{"formula": "GeH4 adsorbed on OH/H2O-terminated GaN(0001), 3 OH and 1 H2O per 4 top Ga atoms", "case": "molecular adsorbate, areal density 0.95 nm⁻²", "xc": "r2SCAN+rVV10", "remark": "the slab has an unscreened polarization field; the surface is metastable, as it has a lower form", "deformation energy of the substrate [eV]": 0.00, "distortion energy of the adsorbate, E_dist,ads [eV]": 0.00, "adsorbate-surface interaction energy relative to the deformed fragments [eV]": -0.22, "non-local van der Waals contribution to the adsorption energy [eV]": -0.13, "ZPE change on adsorption [eV]": 0.03, "maximum adsorbate vibrational wavenumber (harmonic approximation) [cm^-1]": 2176}